Simulation summary

Q: What does r2SCAN+rVV10 give for the reaction O-Ta(NMe2)2(OH)2* + H2O → O-Ta(NMe2)(OH)3* + HNMe2 (co-reactant's ligand exchange; following O-H* + Ta(NMe2)5 → O-Ta(NMe2)4* + HNMe2 and then O-Ta(NMe2)4* + H2O → O-Ta(NMe2)3(OH)* + HNMe2 and then O-Ta(NMe2)3(OH)* + H2O → O-Ta(NMe2)2(OH)2* + HNMe2; the grafted Ta is bonded to one O and one OH of the surface) on α-cristobalite SiO2(101) with 4.9 single silanols per nm² (1.63 nm² cell)?
A: The length of the new Ta-O bond in the product is 1.93 Å and the length of the new H-O bond in the product is 0.98 Å.